Calculations on an O atom (bonded to 3 Hf at 2.04 to 2.11 Å; 3.1 Å from the defect's centre; 2.1 Å into the amorphous HfO2 from the interface) at interstitial H (charge -1; 5.2 Å into the amorphous HfO2 from the interface) in a stack of amorphous HfO2 on amorphous SiO2 with HSE06 ΔSCF (remark: atoms' shifts narrowly missed their lab check; one small model of the interface; includes a wider rearrangement of the stack) yield an O 1s XPS peak shift toward higher binding energy from the average position inside the amorphous HfO2 before the defect is introduced of -0.27 eV.